a free-standing (111) film of 5 cation layers cut from monoclinic (P21/c) ZrO2, with 4 × (O replaced by 2 F) on each face per 49 Å² cell
functional: r²SCAN+rVV10
remark: the same calculation in HSE06 missed its lab check; the k-mesh can miss a band edge
bulk-referenced ionization potential (average of the two surfaces): 9.77 eV

isolated slab with 5 metal-atom layers built from bulk ferroelectric Pca21 HfO2 in the (111) orientation, c as the polar axis, uptake of 3 HCl per surface in a 45 Å² cell
functional: r²SCAN+rVV10
remark: not checked against measurements; sensitive to the arrangement of H; the k-mesh can miss a band edge
ionization potential of the positively poled surface: 6.21 eV
ionisation energy I of the surface with negative bound charge: 7.90 eV
electron affinity of the positive polar surface: 3.37 eV
electron affinity E_vac − EC on the side with negative bound polarization charge: 5.06 eV
calculated E_gap (counting any surface states): 2.84 eV

a free-standing (100) film of 6 cation layers cut from non-polar orthorhombic (Pbcn) Hf0.5Zr0.5O2, indexed on a 4.9 × 5.7 × 5.2 Å cell, Hf and Zr in alternate planes, at -1.5% biaxial strain, bare
functional: HSE06 on r²SCAN+rVV10 geometries
remark: this method missed its lab check; it may have no barrier to the lower form; only metastable; the k-mesh can miss a band edge
bulk-based ionization potential (IP) of the surface with higher E_vac: 9.15 eV
bulk-based ionization potential (IP) of the surface with lower E_vac: 8.67 eV

isolated slab with 6 metal-atom layers built from bulk ferroelectric Pca21 HfO2 in the (100) orientation, polar axis c, 1×2 cell, bare, doped with 1 Si for Hf per 51 Å² cell, dopants in the outermost cation layer
functional: r²SCAN+rVV10
remark: not checked against measurements; the doped film is only metastable; the k-mesh can miss a band edge
ionisation energy I for the face near the dopant sites: 7.56 eV
ionisation energy of the far face: 7.60 eV
χ (dopant-side surface): 3.33 eV
EEA at the face opposite the dopant side: 3.37 eV
calculated E_gap (counting any surface states): 4.24 eV

free-standing (100) film of 7 cation layers cut from body-centred tetragonal (P42/mnm) AlN, Miller indices referred to a 5.3 × 5.3 × 3.1 Å cell, clean surface
functional: r²SCAN+rVV10
remark: not checked against measurements; the k-mesh can miss a band edge
E_vac − E_VBM averaged over both surfaces: 5.86 eV
average electron affinity (EA) of the top and bottom surfaces: 2.09 eV
calculated E_gap (counting any surface states): 3.77 eV

unsupported (100) nanosheet of 2 cation layers taken from the θ polymorph of Al2O3 (C2/m), Miller indices referred to a 11.8 × 2.9 × 5.6 Å cell, clean surface
functional: HSE06 on r²SCAN+rVV10 geometries
remark: this method missed its lab check; the k-mesh can miss a band edge
bulk-referenced ionization potential (average of the two surfaces): 7.89 eV